Task: estimate the DFT (PBE) result for Mg3V2Ga in Fd-3m.
Answer: largest on-site spin moment 0.000 μB